[HISS] Ni2PtCo (100) surface (space group I-4m2), 9.0 Å slab: calculated energy gap = 0.00 eV
[r²SCAN] AuPdV (space group I4mm): calculated energy gap = 0.00 eV
[MVS] BaSi (space group Pnma), (010) surface, 4.1 Å film: calculated energy gap = 0.00 eV
[r²SCAN] In4ZnPd (101) surface (space group P4/mmm), 3.7 Å slab: calculated energy gap = 0.00 eV
[HSEsol+SOC] SrReO3 (space group C2/m): calculated energy gap = 1.74 eV
[HSE12s] V3Ta3Si2 (space group R32): calculated energy gap = 0.00 eV
[HISS] YScGe4 (space group P2/c): calculated energy gap = 0.00 eV
[r²SCAN+SOC] AuScBaSe3 (010) surface (space group P21/m), 4.1 Å slab: calculated energy gap = 2.04 eV
[HSE] InVTiC (space group P63mc): calculated energy gap = 0.00 eV
[HSE] Cu5Au, (10-10) slab, film thickness ca. 12 Å, Miller–Bravais indices {11-20} in the hexagonal parent, Ni substitution at the outermost Cu positions: calculated energy gap = 0.00 eV
[N12-SX] ordered Mg2Sn0.5Ge0.5O4 (space group Cm): calculated energy gap = 5.02 eV
[HSE] tritantalum pentanitride (space group Cmcm): calculated energy gap = 2.21 eV
[OFR2] RbHgTlCl6 (space group P312): calculated energy gap = 2.16 eV
[WC] chalcopyrite CuBSe2 (110) surface, 5.6 Å slab: calculated energy gap = 1.11 eV
[r²SCAN] GaAl2BN4 (space group I-4), (100) surface, 4.2 Å film: calculated energy gap = 1.86 eV
[BLYP] Ga3IrLa (100) surface (space group I4mm), 6.4 Å slab: calculated energy gap = 0.00 eV
[GGA-PBEsol] RbNiBr3 (space group P63/mmc), (10-10) surface, 6.3 Å film (remark: not the ground state): calculated energy gap = 0.63 eV
[r²SCAN-L] GeSbTe3 (space group R-3): calculated energy gap = 0.38 eV
[r²SCAN+rVV10] Lu12AsPS8 (space group Amm2): calculated energy gap = 0.00 eV
[r²SCAN+SOC] SnZnCs2Te4 (100) surface (space group I-42m), 18.0 Å slab: calculated energy gap = 1.23 eV
[DFT-LDA] Pb2CsF5 (100) surface (space group I4/mmm), 11.8 Å slab (remark: doubtful: the cell's symmetry or starting geometry may have kept it from a lower structure): calculated energy gap = 3.33 eV
[optB88-vdW] Sn2CaTe3, (001) slab, ~13 Å thick ({110} of the parent cubic lattice), outermost Te replaced by S: calculated energy gap = 0.83 eV
[HSE] MgPb3S2Se2 (space group R3m), (11-20) surface, 10.3 Å film: calculated energy gap = 1.21 eV
[vdW-DF-C09] Al2CuRu (110) surface (space group Fm-3m), 10.5 Å slab: calculated energy gap = 0.00 eV
[HSEsol] Al2CuSc3, (101) slab, t_film ≈ 12 Å, surface ∥ parent {310}_cubic: calculated energy gap = 0.00 eV
[HSE] MoV6, (100) slab, ~9 Å thick ({332} of the parent cubic lattice), outermost V replaced by Ti: calculated energy gap = 0.00 eV
[HSE] Sc2S2Te (010) surface (space group Immm), 7.6 Å slab: calculated energy gap = 2.01 eV
[HSE03] ordered Hg0.4Zn0.6Se0.8Te0.2 (010) surface (space group R3m), 4.2 Å slab: calculated energy gap = 2.31 eV
[PBEsol+DMFT] W3Ti (010) surface (space group Immm), 6.6 Å slab: calculated energy gap = 0.00 eV
[DFT-LDA] PtSSe (space group Cm): calculated energy gap = 0.00 eV
[GGA-PBEsol] MoV (110) surface (space group Pm-3m), 8.6 Å slab: calculated energy gap = 0.00 eV
[HSE12s] VWZr2C4, (11-20) slab, ~8 Å thick: calculated energy gap = 0.00 eV